DFT results

At the r²SCAN level, Ca2Ni6P5 (I4/mmm) shows a resistivity ρ$_{a}$ at T = 300 K of 22 micro-ohm cm and a resistivity parallel to c at 300 K of 33 micro-ohm cm.
According to HSE06+SOC, conduction-band electrons in KYGeS4 (P2_1) has a peak thermoelectric power factor per relaxation time at 300 K of 10 ×10¹⁰ W/(m K² s), a peak thermoelectric power factor per relaxation time at 600 K of 18 ×10¹⁰ W/(m K² s) and a peak thermoelectric power factor per relaxation time at 900 K of 23 ×10¹⁰ W/(m K² s).
At the r²SCAN+U level, FeAl(BO$_{3}$)$_{2}$ (R$\bar{3}$, No. 148) (remark: without LO-TO splitting) shows a top zone-centre optical mode of 1249 cm⁻¹.
At the r²SCAN+U level, CuNi$_{3}$O$_{4}$ (Cmmm, No. 65) (temp. 600 K) shows a κ$_{L}$ of 7.6 W/(m K), a phonon thermal conductivity of the isotopically pure crystal of 7.7 W/(m K), a phonon thermal conductivity for a grain size of 100 nm of 5.2 W/(m K), a thermal diffusivity of the lattice of 1.8 mm²/s, an isochoric heat capacity per unit volume of 4.23 MJ/(m³ K) and an anharmonic phonon linewidth as a percentage of phonon frequency (weighted by heat capacity) of 5.3.
According to r²SCAN, Ti$_{4}$ON$_{3}$ (Pm$\bar{3}$m, No. 221) has a highest phonon energy ħω_max of 73 meV.
According to r²SCAN+rVV10, technetium(III) bromide (Pmmn, No. 59) has a net magnetization of 0.00 Bohr magnetons per atom.
According to r²SCAN, gallogermanate iodide sodalite (Na$_{4}$Ga$_{3}$Ge$_{3}$O$_{12}$I) has a maximum longitudinal piezoelectric stress coefficient of 0.27 C/m2, a maximum longitudinal piezoelectric strain coefficient of 5.1 pC/N, a maximum shear piezoelectric coefficient d of 8.9 pC/N, a magnitude of the piezoelectric charge constant under hydrostatic pressure of 0.0 pC/N, a maximum g$_{33}$ over all directions of 93.2 mV m/N and a max. coupling kt² of 1.4 %.
According to r²SCAN, holmium hydride oxide (F$\bar{4}$3m, No. 216) has a C11 of 264 GPa, a C12 of 82.1 GPa and a C44 of 80.7 GPa.
According to r²SCAN, Zn$_{3}$BeS$_{4}$ (R3m, No. 160) (remark: signs depend on the cell's orientation) has a purely electronic Pockels coefficient r33 of 1.24 pm/V, a purely electronic Pockels coefficient r22 of 0.82 pm/V, a purely electronic Pockels coefficient r51 of -0.57 pm/V and a purely electronic Pockels coefficient r13 of -0.57 pm/V.
According to r²SCAN+U, BaNi$_{3}$FeO$_{8}$ (C2/m, No. 12) (temp. 300 K) has a κ$_{ph}$ ∥ a of 15 W/(m K), a κ$_{ph}$ ∥ b of 19 W/(m K) and a κ$_{L}$,c of 7.5 W/(m K).
According to r²SCAN, Mg5Si2O8F2 (P21/c) (at 300 K) has a κ$_{L}$ of 9.2 W/(m K), a phonon thermal conductivity of the isotopically pure crystal of 9.3 W/(m K), a phonon thermal conductivity for a grain size of 100 nm of 6.3 W/(m K), a thermal diffusivity of the lattice of 3.3 mm²/s, an isochoric heat capacity per unit volume of 2.76 MJ/(m³ K) and an anharmonic phonon linewidth as a percentage of phonon frequency (weighted by heat capacity) of 1.3.
According to r²SCAN, Y4Ti3GeO14 (R-3m) has an average phonon frequency of the Y atoms of 161 cm⁻¹, an average phonon frequency of the Ti atoms of 288 cm⁻¹, an average phonon frequency of the Ge atoms of 270 cm⁻¹ and an average phonon frequency of the O atoms of 434 cm⁻¹.
According to r²SCAN, EuIrSi$_{3}$ (I4mm, No. 107) has a thermal expansion coefficient along the a axis at 300 K of 11.9 ppm/K, a thermal expansion coefficient along the b axis at 300 K of 11.9 ppm/K and a linear thermal expansion coefficient along the c axis at 300 K of 5.6 ppm/K.
According to r²SCAN, AuIn$_{3}$O$_{6}$ (P$\bar{1}$, No. 2) (remark: without LO-TO splitting) has a top zone-centre optical mode of 648 cm⁻¹.
According to r²SCAN, LaY$_{3}$Sc$_{4}$O$_{12}$ (Pm, No. 6) has an ε$_{∞}$ of 4.42, an ionic permittivity of 22.9, a RI of 2.10, a n$_{max}$ − n$_{min}$ of 0.053, a reflectivity below the band gap of 0.126 and an electronic polarisability of 31.9 Å³ per formula unit.
According to r²SCAN, tychite (Na$_{6}$Mg$_{2}$(CO$_{3}$)$_{4}$(SO$_{4}$)) (temp. 300 K) has a 50% thermal conductivity accumulation frequency of 53 cm⁻¹ and a 90% thermal conductivity accumulation frequency of 170 cm⁻¹.
According to r²SCAN+rVV10 and PBEsol+U, Mn$_{2}$Ga$_{2}$S$_{5}$ (P$\bar{3}$m1, No. 164) has a maximum polar LO phonon wavenumber of 448 cm⁻¹.
According to HSE06+SOC, 3R-tungsten(IV) selenide has an intrinsic Seebeck coefficient at 900 K with DOS scattering of -88 μV/K.
At the r²SCAN+U level, MnCr$_{2}$SnO$_{6}$ (R3, No. 146) shows a √⟨u_c²⟩ of Mn at 298 K of 0.080 Å, a 298 K rms displacement ⟨u_⊥c²⟩^(1/2) of manganese atoms of 0.069 Å, a √⟨u_c²⟩ of Cr at 298 K of 0.057 Å, a 298 K rms displacement ⟨u_⊥c²⟩^(1/2) of chromium atoms of 0.054 Å, a √⟨u_c²⟩ of Sn at 298 K of 0.058 Å and a 298 K rms displacement ⟨u_⊥c²⟩^(1/2) of tin atoms of 0.054 Å.
According to r²SCAN, Pt$_{5}$ZnAs (P4/mmm, No. 123) has a √⟨u_c²⟩ of Pt at 298 K of 0.092 Å, a 298 K rms displacement ⟨u_⊥c²⟩^(1/2) of platinum atoms of 0.078 Å, a √⟨u_c²⟩ of Zn at 298 K of 0.096 Å, a 298 K rms displacement ⟨u_⊥c²⟩^(1/2) of zinc atoms of 0.093 Å, a √⟨u_c²⟩ of As at 298 K of 0.068 Å and a 298 K rms displacement ⟨u_⊥c²⟩^(1/2) of arsenic atoms of 0.085 Å.
At the r²SCAN+U level, UB$_{4}$O$_{8}$ (C2/c, No. 15) shows an rms displacement of O along the a axis at 298 K of 0.065 Å, a root mean square displacement (RMSD) of O along the crystallographic b axis at 298 K of 0.065 Å and a √⟨u_c²⟩ of O at 298 K of 0.065 Å.
At the r²SCAN level, CaGaIrO$_{6}$ (P$\bar{3}$1c, No. 163) (temp. 300 K) shows a 50% thermal conductivity accumulation frequency at 100 nm grain size of 64 cm⁻¹ and a 90% thermal conductivity accumulation frequency at 100 nm grain size of 171 cm⁻¹.
According to r²SCAN+SOC, conduction-band electrons in trimagnesium diarsenate (P2$_{1}$/c, No. 14) has a peak thermoelectric power factor per relaxation time at 300 K of 2.8 ×10¹⁰ W/(m K² s), a peak thermoelectric power factor per relaxation time at 600 K of 7.8 ×10¹⁰ W/(m K² s) and a peak thermoelectric power factor per relaxation time at 900 K of 14 ×10¹⁰ W/(m K² s).
According to r²SCAN+SOC, conduction-band electrons in NaInCr$_{2}$O$_{8}$·2H$_{2}$O (C2/m, No. 12) has a peak thermoelectric power factor per relaxation time at 300 K of 17 ×10¹⁰ W/(m K² s), a peak thermoelectric power factor per relaxation time at 600 K of 19 ×10¹⁰ W/(m K² s) and a peak thermoelectric power factor per relaxation time at 900 K of 18 ×10¹⁰ W/(m K² s).